First-principles data

Mg2AlBO4F2 (Pnma) / HSE06 hybrid DFT / calculated least direct gap 7.94 eV
MgBeAl4Si2N8 (P1) / r2SCAN meta-GGA / volume 9.9 Å³/atom
LiCuO2 (Fd-3m), start: HSE06 / DFT (HSE06) / band gap of the HSE06 run from which G0W0 starts 1.99 eV
La2AlO4 (P2_1/c) / r2SCAN meta-GGA / density 5.96 g/cm³ / energy above competing phases 200 meV/atom / cohesive energy 6.56 eV/atom
LiGa2SbSe2 (I-4m2) / r²SCAN+rVV10 / bulk modulus 44 GPa
La2Mn2Ge2N (C2/m) / r2SCAN meta-GGA / net magnetic moment 0.00 μB/atom
(20-21) Co2ZnB surface (P-6m2) / r2SCAN meta-GGA / surface energy 1.87 J/m2
Sc3O4 (P-1) / r2SCAN meta-GGA / volume 12.9 Å³/atom
Hf4VO8 (Pmmn), double counting: following, bands: r2scan, kelvin: 600 / r²SCAN+DMFT at 600 K / magnetic ions' share of the states at the poorer edge of the gap by DMFT, taken as 0 if there is no gap or a wide band sets it 0.00 %
Mg3ZrO5 (C2/m), no spin / r2SCAN meta-GGA / volume 11.3 Å³/atom
AgC2Sb (C2/m) / r²SCAN+rVV10 / net magnetic moment 0.00 μB/atom
Th3OsIrGa2 (Imm2) / r2SCAN meta-GGA / volume 23.1 Å³/atom
SrB2O3(OH)2 (P2/c) / r²SCAN+rVV10 / bulk modulus 105 GPa
cobaltous oxide (P4_2/mnm) / r²SCAN+U / largest atomic moment 2.45 μB / magnetisation 0.00 T / lead of parallel spins over the best other order -54 meV per magnetic atom; vs experiment: CoO (Fm-3m): ordered moment 3.8 μB (for Co, bulk)
Ti5C2S (C2/m) / r2SCAN meta-GGA / net magnetic moment 0.00 μB/atom
ordered Zr0.5Ti0.5S3 (Pm) / r²SCAN+rVV10 / volume 19.8 Å³/atom
MgV2S3 (R-3c) / DFT (PBEsol) / density 4.06 g/cm³ / energy above competing phases 173 meV/atom
W4ON5 (Cm) / HSE06 hybrid DFT / formation energy -0.60 eV/atom
CuSc2Te2F4 (Cmcm) / r²SCAN+rVV10 / volume 19.7 Å³/atom
W5Si2 (I4/mmm) / r2SCAN meta-GGA / volume 14.9 Å³/atom
Ba5CAs2 (C2/m) / r2SCAN meta-GGA (remark: the magnetic order is undecided) / largest atomic moment 0.04 μB / magnetisation 0.03 T / size of the spin polarisation at Fermi level 35 %
TlCu3Ti2S5 (Cmcm) / r2SCAN meta-GGA / bulk modulus 75 GPa
silicon(IV) oxide (P3_121) / diffusion Monte Carlo on cohesion (with LDA's fixed nodes) / cohesive energy by diffusion Monte Carlo 6.52 eV per atom; vs experiment: cohesive energy 1857 kJ/mol, or 6.416 eV per atom (α-quartz, 298 K, atomisation enthalpy at 25 °C)
InGaSe (C2/m) / r²SCAN+rVV10 / density 5.54 g/cm³ / energy above competing phases 121 meV/atom / cohesive energy 3.12 eV/atom / states at Fermi level 0.02 per eV per atom
WTeO6 (Imma) / r2SCAN meta-GGA / shear modulus 106 GPa / Young's modulus 251 GPa
NdInVN3 (Pca2_1) / r2SCAN meta-GGA (remark: 4f moments left out) / net magnetic moment 0.00 μB/atom
Mn3TiTe4 (P-43m) / r2SCAN meta-GGA / density 4.67 g/cm³ / energy above competing phases 125 meV/atom / cohesive energy 3.47 eV/atom
NiMnS2 (R-3m) / r²SCAN+rVV10 / formation energy -0.78 eV/atom
Zn3CoTaN4 (Pm) / r2SCAN meta-GGA (remark: the magnetic order is undecided) / net magnetic moment 0.15 μB/atom
Ba4ZrN4 (P-1) / r2SCAN meta-GGA / shear modulus 20 GPa / Young's modulus 54 GPa
PdPtZn2 (I4/mmm) / BEEF-vdW / density 12.10 g/cm³ / energy above competing phases -7 meV/atom / states at Fermi level 0.21 per eV per atom
V2Cr3Si (P42/mmc) / r2SCAN meta-GGA / volume 12.0 Å³/atom